{"formula": "BeZnTe₂", "sg": "R3m", "xc": "r2SCAN+rVV10", "density [g/cm³]": 5.41, "energy above competing phases [meV/atom]": 28, "cohesive energy [eV/atom]": 3.11}
{"formula": "SbTeBr", "sg": "Pnma", "xc": "r2SCAN+D4", "density [g/cm³]": 5.48, "energy above competing phases [meV/atom]": 11}
{"formula": "TaCaKS₄", "sg": "Pnma", "xc": "r2SCAN+rVV10", "density [g/cm³]": 3.07, "cohesive energy [eV/atom]": 5.00}
{"formula": "HgCs₂S₂", "sg": "I4/mmm", "xc": "r2SCAN+rVV10", "density [g/cm³]": 4.21, "energy above competing phases [meV/atom]": 30, "cohesive energy [eV/atom]": 2.71}
{"formula": "HfP2", "sg": "Pnma", "xc": "r²SCAN", "density [g/cm³]": 8.11, "energy above competing phases [meV/atom]": 6, "cohesive energy [eV/atom]": 5.39, "states at Fermi level [per eV per atom]": 0.11, "observed": "density = 8.165 g/cm³ (X-ray)"}
{"formula": "YAsTe", "sg": "I4/mmm", "xc": "r2SCAN+rVV10", "density [g/cm³]": 6.47, "energy above competing phases [meV/atom]": 69, "cohesive energy [eV/atom]": 4.62, "states at Fermi level [per eV per atom]": 0.28}
{"formula": "AlNiZr", "sg": "P6̄2m", "xc": "LDA", "density [g/cm³]": 6.46, "states at Fermi level [per eV per atom]": 0.41}
{"formula": "PtSi₄As₂", "sg": "Cm", "xc": "r2SCAN+rVV10", "density [g/cm³]": 5.88, "energy above competing phases [meV/atom]": 39, "cohesive energy [eV/atom]": 4.75}
{"formula": "MgNaH₃", "sg": "R3̄c", "xc": "r²SCAN", "density [g/cm³]": 1.52, "cohesive energy [eV/atom]": 2.26}
{"formula": "α-YSF", "sg": "P4/nmm", "xc": "r²SCAN", "density [g/cm³]": 4.77, "energy above competing phases [meV/atom]": -16, "cohesive energy [eV/atom]": 5.99, "observed": "density = 4.79 g/cm³ (tetragonal PbFCl type, X-ray density)"}
{"formula": "Cu₁₁Mg₄Ba₂", "sg": "P3̄m1", "xc": "r²SCAN", "density [g/cm³]": 5.08, "cohesive energy [eV/atom]": 3.24, "states at Fermi level [per eV per atom]": 0.533}
{"formula": "Tc₂TaGe", "sg": "Fm3̄m", "xc": "r²SCAN", "density [g/cm³]": 12.50, "cohesive energy [eV/atom]": 6.45, "states at Fermi level [per eV per atom]": 0.517}
{"formula": "HfLuO₃F", "sg": "P1̄", "xc": "r²SCAN", "density [g/cm³]": 9.46, "energy above competing phases [meV/atom]": 42, "cohesive energy [eV/atom]": 7.28}
{"formula": "Ag₂LiCs₃Te₃", "sg": "Pmmn", "xc": "r2SCAN+rVV10", "density [g/cm³]": 5.35, "energy above competing phases [meV/atom]": 20, "cohesive energy [eV/atom]": 2.90}
{"formula": "Ir₂HfLu", "sg": "Fm3̄m", "xc": "PBEsol", "density [g/cm³]": 17.39, "states at Fermi level [per eV per atom]": 0.74}
{"formula": "PtLi₂P", "sg": "R3̄m", "xc": "r²SCAN", "density [g/cm³]": 6.81, "energy above competing phases [meV/atom]": -26, "states at Fermi level [per eV per atom]": 0.29}